DFT results

Task: estimate the DFT (PBE) result for CrNaSSe (112̄0) (R3m) (7.4-Å-thick slab).
Answer: VBM depth below vacuum 4.11 eV

Task: estimate the HSE06+D3(BJ) result for hexagonal ZnSe (101̄0) (3.5-Å-thick slab).
Answer: VBM depth below vacuum 6.39 eV
Experimentally, ZnSe (F-43m) has an ionisation energy of 6.82 eV (vacuum-cleaved surface).

Task: estimate the DFT-LDA result for Al₂O₃ (112̄0) (R3m) (9.0-Å-thick slab).
Answer: VBM depth below vacuum 6.98 eV

Task: estimate the DFT (PBE) result for a sheet of CrSiTeS2 (remark: not the ground state).
Answer: VBM depth below vacuum 5.49 eV

Task: estimate the DFT (r2SCAN) result for AlGaInP₃ (010) (Cm) (5.9-Å-thick slab).
Answer: VBM depth below vacuum 5.70 eV

Q: What does HSE06@PBE give for ordered Ge₀.₂₅Si₀.₇₅O₂ (100) (Cmmm) (9.1-Å-thick slab)?
A: The VBM depth below vacuum is 9.15 eV.

Q: What does DFT (PBEsol) give for ZnSO₄ (100) (I4̄) (5.0-Å-thick slab)?
A: The VBM depth below vacuum is 8.25 eV.

Task: estimate the DFT (PBEsol) result for beta-HgS (110) (14.6-Å-thick slab).
Answer: VBM depth below vacuum 5.48 eV
As measured, HgS (phase not stated) has an ionisation energy of 5.9 eV (photoelectric threshold).

Q: What does vdW-DF-cx give for Ag₂S (010) (Cmcm) (13.9-Å-thick slab)?
A: The VBM depth below vacuum is 5.95 eV.

Q: What does PBE+D3(BJ) give for a nanosheet of ordered Hf₀.₅Zr₀.₅SSe (Cm) (2 ML)?
A: The VBM depth below vacuum is 5.69 eV.

Q: What does DFT (r2SCAN) give for CdSiNSb (112̄0) (P3m1) (3.9-Å-thick slab)?
A: The VBM depth below vacuum is 5.08 eV.

Q: What does DFT (PBE) give for a neutral O vacancy defect (Vac_{O}) (3-fold site) in a sheet of ordered Mg₀.₅Zn₀.₅H₂O₂ (20-atom supercell) (remark: doubtful)?
A: The VBM depth below vacuum is 3.71 eV.